## trigonal tungsten molybdenum oxide (WMo₂O₈) (P3̄m1), atomically thin sheet, 2 layers
rev-vdW-DF2 results
energy of cleavage: 0.45 J/m²